Ta2MoFe (Fm-3m) was studied in PBEsol+DMFT, where its maximum long-time d-shell magnetic moment in the paramagnetic phase equals 0.244 μB, its largest instantaneous d-electron local moment equals 1.755 μB and its mass enhancement m*/m equals 1.256.